{"compound": "As1 Ni2 Se2", "space_group": "P6₃/mmc", "system": "2D sheet, 2L", "method": "DFT-LDA", "D(E) averaged from about 0.2 eV below to about 0.2 eV above EF [states/eV per atom]": 0.574}